Within PBEsol on r2SCAN+rVV10 geometries, an unsupported (001) nanosheet comprising 6 cationic layers of orthorhombic Pca21-ZrO₂ (polar along c, 1×2 in-plane supercell, 2 ion pairs adsorbed (OH⁻ on the positive side, H⁺ on the negative side), 2 substitutional aluminum on zirconium sites and 1 oxygen vacancy per 53 Å² supercell, dopants in the cation plane nearest the negative polar surface) (remark: the same calculation in r2SCAN+rVV10 missed its lab check; includes a lasting rearrangement of the host; the doped film is only metastable with the dopants in the middle) is found to have an E(Al in the given layer) − E(Al at the film center) of -0.874 eV per Al.